{"compound": "tetragonal W3Si4", "space_group": "I4/mmm", "method": "DFT (r2SCAN)", "shear modulus [GPa]": 192, "Young's modulus [GPa]": 458}